Crystal & Symmetry & System & Theory & Remark & Result \\
\hline
EuOs2Fe10 & Immm & - & PBE+U & - & maximum atom-resolved spin moment 6.690 Bohr magnetons \\
C$_{10}$H$_{24}$Cu$_{2}$N$_{4}$O$_{8}$ & P$\bar{1}$ & at 0.5 GPa & rev-vdW-DF2+U & not the ground state & maximum atom-resolved spin moment 0.607 Bohr magnetons \\
Ni$_{2}$CoGaO$_{6}$ & R3 & +3% biaxial strain in the (0001) plane, other dimensions held & PBEsol & - & maximum atom-resolved spin moment 1.157 Bohr magnetons; E(ε) − E(0) 25.60 meV/atom; mean in-plane stress σ$_{∥}$ (positive = tensile) 14.75 GPa \\
SrMnSO$_{6}$ & P312 & - & LDA & - & maximum atom-resolved spin moment 2.579 Bohr magnetons; magnetocrystalline anisotropy energy (positive for an easy axis) 0.019 meV/atom; magnetocrystalline anisotropy energy density (positive for an easy axis) 0.255 MJ/m³; orbital magnetic moment μ$_{L}$ of the most magnetic species -0.010 Bohr magnetons \\
Mn3TeO6 & R-3 & - & PBEsol & - & maximum atom-resolved spin moment 4.337 Bohr magnetons \\
Cu$_{2}$InNiF$_{8}$ & Cmmm & - & LDA & - & maximum atom-resolved spin moment 1.617 Bohr magnetons \\
Cr4AgZnO8 & F-43m & - & HSE06 & doubtful: the result may have an error that comes from the set-up or the analysis & maximum atom-resolved spin moment 2.508 Bohr magnetons \\
CsAgRuCl6 & P312 & - & HSE06 & doubtful: the cells may be in different spin or electronic states, so their differences needn't come from the stated change & maximum atom-resolved spin moment 1.382 Bohr magnetons \\
Cd2FeHgTe4 & Pmm2 & +1.5% uniaxial strain along [010] & HISS & - & maximum atom-resolved spin moment 3.691 Bohr magnetons; E(ε) − E(0) 1.098 meV/atom; uniaxial stress σ (positive in tension) 0.694 GPa \\
NiAl$_{2}$S$_{4}$ & C2/m & - & HSE06 & - & maximum atom-resolved spin moment 1.455 Bohr magnetons \\
KFeO$_{6}$Br & P312 & at 5 GPa & vdW-DF-C09 & - & maximum atom-resolved spin moment 1.610 Bohr magnetons \\
OsS$_{2}$Cl$_{12}$ & C2/m & on the lattice of OsS2Br12 & HSE06 & doubtful: the result may have an error that comes from the set-up or the analysis & maximum atom-resolved spin moment 1.415 Bohr magnetons \\
Na$_{2}$MnF$_{6}$ & P$\bar{3}$1m & spins alternating (11-20) planes & PBEsol & - & maximum atom-resolved spin moment 2.488 Bohr magnetons; total energy relative to the ferromagnetically initialized calculation -0.31 meV per Mn atom \\
NdPt$_{2}$Zn$_{3}$ & P6/mmm & - & PBEsol & - & maximum atom-resolved spin moment 3.047 Bohr magnetons \\
HfZrVS$_{6}$ & Cm & spins alternating (010) planes & r²SCAN+D3(BJ) & - & maximum atom-resolved spin moment 1.080 Bohr magnetons; energy relative to the solution obtained from ferromagnetic initial spins 2.08 meV per V atom \\
Ag$_{3}$VF$_{7}$ & Cm & - & r2SCAN & - & maximum atom-resolved spin moment 0.854 Bohr magnetons \\
RbCrSe2O8 & P-3 & - & LDA+U & - & maximum atom-resolved spin moment 2.806 Bohr magnetons \\
Rb$_{2}$CoF$_{6}$ & Fm$\bar{3}$m & -1.2% uniaxial strain along [001] & r2SCAN & - & maximum atom-resolved spin moment 3.467 Bohr magnetons; E(ε) − E(0) 0.159 meV/atom; uniaxial stress σ (positive in tension) -0.254 GPa \\
PbNiC2O6 & R-3m & - & PBEsol & - & maximum atom-resolved spin moment 1.602 Bohr magnetons \\
WCo3 & P-6m2 & - & HSE06 & - & maximum atom-resolved spin moment 2.101 Bohr magnetons \\
BaSrZrMnO$_{6}$ & F$\bar{4}$3m & spins parallel & LDA & - & maximum atom-resolved spin moment 2.328 Bohr magnetons \\
Sn2Cr3Se8 & C2/m & - & HSE06 & - & maximum atom-resolved spin moment 3.170 Bohr magnetons \\
copper dichloride & - & two-dimensional (2D) nanosheet, -2.4% uniaxial strain in its plane, at right angles to a shortest lattice vector & HSE03 & - & maximum atom-resolved spin moment 0.621 Bohr magnetons \\
EuPt$_{5}$ & P6/mmm & - & PBEsol+SOC & - & maximum atom-resolved spin moment 6.340 Bohr magnetons; maximum on-site orbital magnetic moment (absolute value) 0.742 Bohr magnetons \\